First-principles data

WReS4 (P-6m2, no. 187) (at 6 GPa) was studied in GGA-PBEsol, where its calculated electronic band gap equals 0.00 eV.
Within GGA-PBE, TiCo2Al (P4/mmm, no. 123) (-0.8% uniaxial deformation along [001]) is found to have a calculated electronic band gap of 0.00 eV.
Mg6SSe4Te (P3m1) was studied in HSE06 hybrid DFT, where its calculated electronic band gap equals 2.29 eV.
Nb2CN (C2/m, no. 12) (-4.5% equibiaxial strain in (001)) was studied in GGA-PBEsol, where its calculated electronic band gap equals 0.00 eV.
Within MS2, Cd3PSb (Pmm2, no. 25) is found to have a calculated electronic band gap of 0.00 eV.
Sb2FeGaO6 (R3, no. 146) (-3% equibiaxial strain in (0001)) was studied in HSE06 hybrid DFT, where its calculated electronic band gap equals 2.66 eV.
Within GGA-PBEsol, 4H-carborundum (initial space group P63mc, form 1) is found to have a calculated electronic band gap of 2.12 eV. Measurements on it find a band gap of 3.26 eV (4H, below 5 K).
Within GGA-PBE, W2GeSi3 (Imma) is found to have a calculated electronic band gap of 0.00 eV.
Within HSE06@PBE, Ga2AlP3 (Imm2, no. 44) (sheared by +6.75% between the [001] and [100] axes) is found to have a calculated electronic band gap of 1.86 eV.
Within HSE06 hybrid DFT, In2PAs (P-4m2, no. 115) is found to have a calculated electronic band gap of 1.15 eV.
Within DFT-LDA, SnZnTe2 (P-4m2, no. 115) is found to have a calculated electronic band gap of 0.00 eV.
Within PBE0, Cd2SSe (P3m1) is found to have a calculated electronic band gap of 2.30 eV.